formula  space group  functional  total magnetic moment per atom [μB/atom]
Fr$_3$CrH$_6$  Fm$\bar{3}$m  r2SCAN  0.00
Ti$_6$MnFe  I4/mmm  r2SCAN  0.00